Computed values

Al2Ge3 in Fmmm; TM; DOS near EF (about ±0.2 eV): 0.455 states/eV per atom
V2InO6 in #12; r²SCAN; DOS near EF (about ±0.2 eV): 0.248 states/eV per atom; spin polarization near EF: 100 %; maximum local spin moment: 0.544 μB
Ca2In6Cd in #164; GGA-PBEsol; DOS near EF (about ±0.2 eV): 0.390 states/eV per atom
α-molybdenum monoboride, pressure: 10 GPa; r²SCAN; DOS near EF (about ±0.2 eV): 0.298 states/eV per atom
La2Pd3CuGa4 in #115; MVS (remark: doubtful); DOS near EF (about ±0.2 eV): 0.605 states/eV per atom
ScPt6Ag in #123, +1.6% (001) biaxial strain; r2SCAN-L; DOS near EF (about ±0.2 eV): 1.012 states/eV per atom; E(ε) − E(0): 5.554 meV/atom; avg. in-plane stress (+ = tension): 3.295 GPa
Nb in Im-3m; HSE; DOS near EF (about ±0.2 eV): 1.255 states/eV per atom; avg. Fermi velocity vF: 6.682 10⁵ m/s
MnVSe3 in #11, +0.75% (001) biaxial strain; LDA; DOS near EF (about ±0.2 eV): 0.731 states/eV per atom; maximum local spin moment: 3.306 μB
Pt2SeS in P4/mmm; GGA-PBEsol; DOS near EF (about ±0.2 eV): 0.492 states/eV per atom; avg. Fermi velocity vF: 10.74 10⁵ m/s
FeNiP in P-62m; BEEF-vdW; DOS near EF (about ±0.2 eV): 0.672 states/eV per atom; spin polarization near EF: -63.20 %; maximum local spin moment: 1.474 μB
GdMnSi in #129; TM; DOS near EF (about ±0.2 eV): 0.575 states/eV per atom; spin polarization near EF: -5.65 %; maximum local spin moment: 6.898 μB
Ni5SnAs2 in #71; PBEsol+SOC; DOS near EF (about ±0.2 eV): 0.681 states/eV per atom